First-principles data

r2SCAN with HSE06 band edges run on alpha-Ga2O3 (R-3c), F on O's site, in the growth that favours it most (remark: further charges may be stable) finished: defect formation energy with EF halfway between the VBM and CBM = -0.80 eV
r2SCAN with HSE06 band edges run on bixbyite In2O3, H interstitial, at the defect's most favorable μ limit finished: defect formation energy with EF halfway between the VBM and CBM = -0.50 eV
r2SCAN with HSE06 band edges run on CuPt-ordered Ga2AsP (R3m), P on As's site, in the growth that favours it most finished: defect formation energy with EF halfway between the VBM and CBM = 0.12 eV
r2SCAN+rVV10 with HSE06 band edges run on CdInSbTe (R3m), Y on Cd's site, in the growth that favours it most finished: defect formation energy with EF halfway between the VBM and CBM = 1.18 eV
r2SCAN+rVV10 with HSE06 band edges run on Cd7ZnTe8 (F-43m, #216), substitutional In on the Cd site, Wyckoff position 4a at (0, 0, 0), chemical potentials most favourable to the defect finished: defect formation energy with EF halfway between the VBM and CBM = -0.04 eV
r2SCAN with HSE06 band edges run on Ag7PS6 (P213), interstitial H, in the growth that favours it most finished: defect formation energy with EF halfway between the VBM and CBM = 0.85 eV
r2SCAN with HSE06 band edges run on scheelite CaWO4, native W interstitial, at the defect's most favorable μ limit (remark: further charges may be stable) finished: defect formation energy with EF halfway between the VBM and CBM = 2.67 eV
r2SCAN+rVV10 with HSE06 band edges run on WMo3Se8 (P-6m2, #187), Se-site vacancy, 2h (1/3, 2/3, z) site with z = 0.44, growth conditions minimizing the defect formation energy finished: defect formation energy with EF halfway between the VBM and CBM = 2.16 eV
r2SCAN with HSE06 band edges run on β-Si3N4, N antisite on the Si site, at the defect's most favorable μ limit finished: defect formation energy with EF halfway between the VBM and CBM = 9.44 eV
r2SCAN with HSE06 band edges run on B20 RuSi, substitutional Al on the Si site, at the defect's most favorable μ limit finished: defect formation energy with EF halfway between the VBM and CBM = 0.54 eV
r2SCAN with HSE06 band edges run on Ca3(BO3)2 (R-3c, #167), substitutional Ge on the B site, at the defect's most favorable μ limit (remark: further charges may be stable) finished: defect formation energy with EF halfway between the VBM and CBM = 2.02 eV
r2SCAN with HSE06 band edges run on M'-YTaO4 (P2/c, #13), Y-site vacancy, at the defect's most favorable μ limit finished: defect formation energy with EF halfway between the VBM and CBM = 2.05 eV
r2SCAN+rVV10 with HSE06 band edges run on C19H9F6O3P (R-3c), H vacancy, site 18e at 0.41 0 0.25, in equilibrium with the phases into which the crystal would decompose (remark: further charges may be stable) finished: defect formation energy with EF halfway between the VBM and CBM = 2.36 eV
r2SCAN+rVV10 with HSE06 band edges run on Sr2GaSiP (P2_1/m, #11), H interstitial, at the defect's most favorable μ limit finished: defect formation energy with EF halfway between the VBM and CBM = 0.89 eV
r2SCAN with HSE06 band edges run on Sr4Zr3TiO12 (P-1), Ti on Zr's site, site 1a at 0 0 0, in the growth that favours it most (remark: further charges may be stable) finished: defect formation energy with EF halfway between the VBM and CBM = 0.16 eV
r2SCAN with HSE06 band edges run on GeSiS4 (I-4, #82), native Ge interstitial, at the defect's most favorable μ limit (remark: further charges may be stable) finished: defect formation energy with EF halfway between the VBM and CBM = 1.93 eV